Calculated properties

Formula & System & Method & Static relative permittivity & measured \\
\hline
c-BN & pressure: 1.5 GPa & GGA-PBE & 6.9 & BN (cubic, F-43m) at ambient pressure: static permittivity 7.1 (300 K, IR reflectivity) \\